Simulation summary

When orthorhombic Ac3AlTe6 [Cmc21, no. 36] is calculated with r2SCAN, the crystallographic density D_x is 6.18 g/cm³, the decomposition energy ΔE_d (compound minus competing phases) is 16 meV per atom and the cohesive energy is 4.35 eV atom⁻¹.
When rhombohedral Na3LaO3 [R-3, no. 148] is calculated with r²SCAN+rVV10, the crystallographic density D_x is 3.93 g/cm³, the decomposition energy ΔE_d (compound minus competing phases) is 56 meV per atom and the cohesive energy is 4.52 eV atom⁻¹.
We ran DD-RSH-CAM with spin-orbit coupling on tetragonal Li3Al3Sb2Te2Br2 [P-4m2, no. 115] and found that its calculated bandgap is 2.40 eV.
When KTa8C8 [I4/mmm] is calculated with r2SCAN, the bulk modulus is 194 GPa.
We ran G0W0@r²SCAN, before the exciton on hexagonal CsDySeS [P63mc, no. 186] (remark: 4f levels left out) and found that its calculated E_g (G0W0, no excitonic correction) is 3.52 eV.
When ThOs2P2 [P4/nmm] is calculated with r2SCAN, the bulk modulus is 223 GPa.
When the (110) surface of Ba2RhH6 [I4/mmm] (another cut) is calculated with r2SCAN, the surface energy γ is 0.49 J/m².
When tetragonal VFe3B4 [P-4m2, no. 115] is calculated with r2SCAN, the magnetization M is 0.78 μB/atom.